Simulation summary

| Compound | Space group | Method | Static permittivity behind the polarons |
|---|---|---|---|
| K3TaTe2Se2 | Fmm2, no. 42 | r2SCAN+rVV10 | 7.5 |
| KSrP | P-62m, no. 189 | r2SCAN | 12.4 |
| B4 magnesium selenide | - | r2SCAN+rVV10 | 6.7 |
| LiSrP | P63/mmc, no. 194 | r2SCAN | 19.7 |
| NaSrP | P-62m, no. 189 | r2SCAN | 15.8 |
| γ-CuBr | F-43m | r2SCAN | 7.3 |
| HfSeS | P3m1, no. 156 | r2SCAN | 27.1 |
| BiGeSbO6 | P312, no. 149 | r2SCAN | 24.6 |
| KScSeS | R3m | r2SCAN+rVV10 | 13.0 |
| MgPdF6 | R-3, no. 148 | r2SCAN | 5.0 |
| T2-MgAl2C2 | - | r2SCAN | 20.1 |
| CaAl2C2 | P-3m1, no. 164 | r2SCAN | 17.6 |
| pyrite-type MgSe2 | Pa-3 | r2SCAN | 10.1 |
| BiGeAsO6 | P312, no. 149 | r2SCAN | 25.7 |
| Li5Zn2P3 | P3m1 | r2SCAN | 15.8 |